{"formula": "β-Si3N4", "case": "C_N-O_i complex, charge +2, spin 1/2, on the N site with 3 Si at a mean 1.73 Å, about C1 symmetry, nucleus: N with 3 Si at 1.70 to 1.77 Å, 2.87 Å from the atom with the most spin", "xc": "HSE06", "principal ¹⁴N hyperfine value (smallest in size) [MHz]": 5.36, "principal ¹⁴N hyperfine value (middle in size) [MHz]": 5.43, "principal ¹⁴N hyperfine value (largest in size) [MHz]": 10.9, "core-polarization part of the isotropic ¹⁴N hyperfine coupling [MHz]": -1.58}
{"formula": "aluminum nitride AlN", "case": "N_i, charge 0, spin 1/2, about Cs symmetry, nucleus: N with 4 Al at 1.85 to 1.92 Å, 3.72 Å from the atom with the most spin, mean of 2 alike", "xc": "HSE06", "principal ¹⁴N hyperfine value (smallest in size) [MHz]": 2.56, "principal ¹⁴N hyperfine value (middle in size) [MHz]": 2.59, "principal ¹⁴N hyperfine value (largest in size) [MHz]": 5.99, "core-polarization part of the isotropic ¹⁴N hyperfine coupling [MHz]": -0.96}